Formula; Symmetry; Theory; Result
Ni3GeSe2S2; C2; r²SCAN; largest on-site spin moment (sphere-integrated) 0.98 μ_B
RhPt3Zn; Cmcm; r²SCAN; "real dielectric function ε1(633 nm) -13; imaginary relative permittivity (2nk) at 633 nm 33"